Calculated properties

According to DFT (PBE), Cu2NiSn [Cmcm] has a lattice constant a of 5.412 Å, a lattice constant b of 9.611 Å, a lattice constant c of 4.307 Å, a density of 9.028 g/cm³, a mean distance to the nearest neighbour of 2.590 Å and a mean distance from Ni to its 12 nearest neighbours of 2.697 Å.
According to PBE+D3(BJ), a sheet of NbSeTe (two layers, parallel, Se over Te) has a lattice constant a of 3.527 Å, a mean distance to the nearest neighbour of 2.658 Å, a height between the outermost atoms of 10.58 Å and a spacing of the two layers' centres of 7.061 Å.
According to PBE+D3(BJ), a sheet of Bi2S3 has a lattice constant a of 3.995 Å, a mean distance to the nearest neighbour of 2.776 Å and a height between the outermost atoms of 6.644 Å.
According to DFT (PBEsol), InGaSb2 [P3m1] has a lattice constant a of 4.454 Å, a lattice constant c of 7.351 Å, a density of 5.628 g/cm³, a mean distance to the nearest neighbour of 2.698 Å and a mean distance from In to its 4 nearest neighbours of 2.788 Å.
At the PBE+D3(BJ) level, a sheet of PtSe2 (two layers, parallel, Se over a deeper Se) shows a lattice constant a of 3.734 Å, a mean distance to the nearest neighbour of 2.518 Å, a height between the outermost atoms of 7.607 Å and a spacing of the two layers' centres of 4.985 Å.
At the PBE+D3(BJ) level, a sheet of Pt2STe shows a lattice constant a of 3.742 Å, a mean distance to the nearest neighbour of 2.464 Å and a height between the outermost atoms of 3.960 Å.
According to DFT (PBE), SnSiO4 [I-4] has a lattice constant a of 5.324 Å, a lattice constant c of 7.840 Å, a density of 3.151 g/cm³, a mean distance to the nearest neighbour of 1.694 Å and a mean distance from Sn to its 4 nearest neighbours of 1.957 Å.
At the DFT (PBEsol) level, MnPtTe2 [Pmma] shows a lattice constant a of 5.515 Å, a lattice constant b of 4.130 Å, a lattice constant c of 7.238 Å, a density of 10.18 g/cm³, a mean distance to the nearest neighbour of 2.735 Å and a mean distance from Te to its 6 nearest neighbours of 2.767 Å.
According to PBE+D3(BJ), a nanosheet of niobium disulfide (NbS2) (180°-twisted bilayer, S-on-S stacking) has a lattice constant a of 3.304 Å, a mean distance to the nearest neighbour of 2.467 Å, a height between the outermost atoms of 9.522 Å and a spacing of the two layers' centres of 6.384 Å.
According to r2SCAN+D3(BJ), ordered MoSSe0.75Te0.25 [#6] has a lattice constant a of 5.635 Å, a lattice constant b of 3.261 Å, a lattice constant c of 12.88 Å, a density of 6.150 g/cm³, a mean distance to the nearest neighbour of 2.459 Å and a β of the conventional cell of 90.41 °.
At the r2SCAN meta-GGA level, ZrWGe2Si2 [Amm2] shows a lattice constant a of 4.729 Å, a lattice constant b of 4.743 Å, a lattice constant c of 8.371 Å, a density of 8.429 g/cm³, a mean distance to the nearest neighbour of 2.733 Å and a mean distance from W to its 10 nearest neighbours of 2.757 Å.
According to DFT-LDA, Ga4P3N [#38] has a lattice constant a of 3.654 Å, a lattice constant b of 7.338 Å, a lattice constant c of 10.33 Å, a density of 4.625 g/cm³, a mean distance to the nearest neighbour of 2.146 Å and a mean distance from Ga to its nearest neighbour of 2.100 Å.